Computed values

Calculations on a freestanding HfO2 membrane with (-111) faces and 5 cation layers, derived from the monoclinic P21/c polymorph (double-sided H2O adsorption, 5 per side per 44 Å² cell) with PBEsol on r2SCAN+rVV10 geometries (remark: not checked against measurements; some molecules are loosely bound and turn easily; sensitive to the arrangement of H) yield a magnitude of the difference between its faces' vacuum levels of 0.00 eV.
Calculations on the Cl_O defect in a-In-Ga-Zn-O with a cation ratio of In:Ga:Zn = 1:1:2 (averaged over sites, Fermi level at EC, chemical potentials from ½Cl2 and ½O2) with HISS (remark: a learned potential made the glass; not checked against measurements) yield a formation energy (charge +1) of 2.12 eV.
Calculations on an ordered monolayer of the thiol C4H10S (R-SH → RS* + ½ H2, R = butyl) on clean TiN(100) (surface density 3.74 molecules per nm², 1 in each cell) with optB88-vdW on rev-vdW-DF2 geometries (remark: this kind of calculation missed its lab check; such changes were mostly too negative; noisy by about 0.05 eV) yield a change in work function on coating of 0.89 eV.
Calculations on the reaction Rh(acac)(CO)2* → Rh(CO)2* + acac* on Rh(111) precovered with 5.7 NH per nm² (1.57 nm² cell, acac: acetylacetonate) with harmonic transition-state theory on rev-vdW-DF2 (remark: this method missed its lab check on clean surfaces' barriers; DFT didn't follow the whole path; may be too fast, as any rise to the separated fragments isn't counted) yield a log10 of the forward rate constant in s⁻¹ (200 °C) of -5.0, a log10 of the forward rate constant in s⁻¹ (300 °C) of -1.8, a log10 of the forward rate constant in s⁻¹ (400 °C) of 0.4 and a log10 of the reaction probability per collision from the gas (300 °C, if the layer doesn't block it) of -0.2.